DFT results

Formula & Case & Method & Remark & Result \\
\hline
unsupported 2-cation-layer (010) slab cleaved from ferroelectric o-ZrO$_2$ (Pca21) & polar axis: c, surface substitution: one O by 2 F, substitutions per face: 2, cell area: 27 Å² & r2SCAN+rVV10 & not checked against measurements; the film left that phase as it relaxed, and what it became depends on the search; the k-mesh can miss a band edge & ionisation energy (mean of both faces) 7.97 eV; electron affinity (mean of both faces) 3.26 eV; calculated band gap (counting any surface states) 4.71 eV \\
unsupported 8-cation-layer (101) slab cleaved from ferroelectric o-Hf$_{0.5}$Zr$_{0.5}$O$_2$ (Pca21) & unpassivated surfaces, +1.5% equibiaxial strain, polar direction c, Hf and Zr ordered in alternate layers & r2SCAN+rVV10 & the same calculation in HSE06 missed its lab check; it may have no barrier to the lower form; only metastable; the k-mesh can miss a band edge & ionisation energy (from the bulk band edge, polarization's positive face) 5.70 eV; ionisation energy (from the bulk band edge, polarization's negative face) 7.34 eV \\
unsupported 4-cation-layer (010) slab cleaved from ferroelectric o-HfO$_2$ (Pca21) & polar axis: c, surface substitution: one O by 2 F, substitutions per face: 2, cell area: 26 Å² & HSE06 on r2SCAN+rVV10 geometries & not checked against measurements; it may have no barrier to the lower form; only metastable; the k-mesh can miss a band edge & ionisation energy (face with the higher vacuum level) 10.88 eV; ionisation energy (face with the lower vacuum level) 8.42 eV; electron affinity (face with the higher vacuum level) 4.97 eV; electron affinity (face with the lower vacuum level) 2.51 eV; calculated band gap (counting any surface states) 5.90 eV \\